DFT results

Compound & Case & Theory & Remark & Result \\
\hline
perovskite SrTiO$_3$:Ba,Zr (2 Ba_Sr + 2 Zr_Ti per 8 f.u.) & one quasi-random cell, stress-free, space group Cc & r2SCAN+rVV10 & not checked against measurements & average Ba bond length 2.828 Å; minimum Ba bond distance d$_{min}$ 2.690 Å; Ba effective coordination number 11.2; maximum deviation of barium from its ideal crystallographic position 0.12 Å; average Sr bond length 2.737 Å; minimum Sr bond distance d$_{min}$ 2.525 Å \\
a (111) superlattice of perovskite BaTiO3 and BaSnO3 & 3 and 1 cation planes in turn, stress-free, space group C2 & r2SCAN+rVV10 & not checked against measurements & average Ba bond length 2.844 Å; minimum Ba bond distance d$_{min}$ 2.780 Å; Ba effective coordination number 12.0; maximum deviation of barium from its ideal crystallographic position 0.07 Å; average Ti bond length 1.976 Å; minimum Ti bond distance d$_{min}$ 1.895 Å \\